Calculated properties

## the reaction CCHCHCHCO* → CCHCHCHC* + O* on Rh(100)
harmonic transition-state theory on optB88-vdW//rev-vdW-DF2 results
remark: the same calculation in rev-vdW-DF2 missed its lab check on barriers
lg(k$_{fwd}$/s⁻¹) at 200 °C: 4.3
lg(k$_{fwd}$/s⁻¹) at 300 °C: 5.8
lg(k$_{fwd}$/s⁻¹) at 400 °C: 6.9
log10 k$_b$ (s⁻¹ per site, unit coverages) at 300 °C: 3.9

## reaction Ta(HN(CH3)2)(N(CH3)2)3N* → Ta(N(CH3)2)3N* + HN(CH3)2* on N-terminated ε-TaN(10-11)
harmonic transition-state theory on rev-vdW-DF2 results
remark: this method missed its lab check on barriers
lg(k$_{fwd}$/s⁻¹) at 200 °C: 11.8
lg(k$_{fwd}$/s⁻¹) at 300 °C: 12.2
lg(k$_{fwd}$/s⁻¹) at 400 °C: 12.4
log10 k$_b$ (s⁻¹ per site, unit coverages) at 300 °C: -5.3

## the reaction cyclo[CH2CHCHCH2CHCHCHCH]* → cyclo[CCH2CHCHCHCHCH2CH]* + H* on Al/Cu-terminated θ-CuAl2(101)
harmonic transition-state theory on rev-vdW-DF2 results
remark: this method missed its lab check on barriers; the surface itself rearranges
lg(k$_{fwd}$/s⁻¹) at 200 °C: 2.6
lg(k$_{fwd}$/s⁻¹) at 300 °C: 4.4
lg(k$_{fwd}$/s⁻¹) at 400 °C: 5.7
log10 k$_b$ (s⁻¹ per site, unit coverages) at 300 °C: 3.6

## reaction Co(EtCp)2* + O* → Co(EtCp)* + cyclo[C(CH2CH3)(O)CHCHCHCH]* on Co(0001)
harmonic transition-state theory on rev-vdW-DF2 results
remark: this method missed its lab check on barriers; the program warned about an electronic state; the path may rise further; only an estimate, as no saddle converged
log10 of the forward reaction rate per site in s⁻¹ at unit coverages and 200 °C: -4.4
log10 of the forward reaction rate per site in s⁻¹ at unit coverages and 300 °C: -1.5
log10 of the forward reaction rate per site in s⁻¹ at unit coverages and 400 °C: 0.6
log10 k$_b$ (s⁻¹ per site, unit coverages) at 300 °C: -3.9